Simulation summary

sodium gallium arsenide NaGaAs (C2/m), external pressure of 3 GPa by HSE06 → longest distance from Na to its first shell of neighbours 2.916 Å, change in volume -6.944 %
As4 Mg1 Na2 Rb2 Zn3 (Fmm2), external pressure of 3 GPa by HSE06 → longest distance from Na to its first shell of neighbours 3.186 Å, change in volume -9.583 %
Cl1 Na1 O2 (C2/c), +0.5% [001] uniaxial strain by r2SCAN → longest distance from Na to its first shell of neighbours 2.497 Å, mean transverse strain -0.134 %
Li2 Na1 Rh3 Sn3 Zr3 (Imm2), external pressure of 6 GPa by HSE06 → longest distance from Na to its first shell of neighbours 2.809 Å, change in volume -4.026 %
Au1 Ba1 Na1 Se1 Te1 (P2), -1.6% [010] uniaxial strain by r2SCAN → longest distance from Na to its first shell of neighbours 3.359 Å, mean transverse strain 0.642 %
sodium copper silver chloride Na2CuAg3Cl6 (C2), biaxially strained by -1.2% in the (100) plane by PBEsol → longest distance from Na to its first shell of neighbours 2.669 Å, strain normal to the (100) plane 1.756 %
sodium yttrium bismuth telluride Na2YBiTe4 (P2/m), biaxially strained by -2% in the (100) plane by r2SCAN → longest distance from Na to its first shell of neighbours 3.245 Å, strain normal to the (100) plane 1.550 %
Al2 I1 Na1 S3 (Cm), biaxially strained by -2.25% in the (001) plane by r2SCAN → longest distance from Na to its first shell of neighbours 2.791 Å, strain normal to the (001) plane 1.515 %
Na2BeGeSe3S (P1), +0.75% biaxial strain in the (001) plane by r2SCAN → longest distance from Na to its first shell of neighbours 2.991 Å, strain normal to the (001) plane -0.263 %
Na2Pd3O4 (Immm), +1% uniaxial strain along [001] by HSE06 → longest distance from Na to its first shell of neighbours 2.353 Å, mean transverse strain -0.104 %
Cl2 I1 Na1 (C2/c), biaxially strained by -1% in the (001) plane by HSE06 → longest distance from Na to its first shell of neighbours 2.979 Å, strain normal to the (001) plane 0.750 %